We ran rev-vdW-DF2 on a substitutional Ag dopant in fcc Ir in Fm-3m, no. 225 (6.25% Ag doping) and found that its density of states within about 0.4 eV of the Fermi energy is 0.987 states/eV per atom.

When Lu6In2O in Fm-3m is calculated with GGA-PBEsol, the density of states within about 0.4 eV of the Fermi energy is 0.825 states/eV per atom.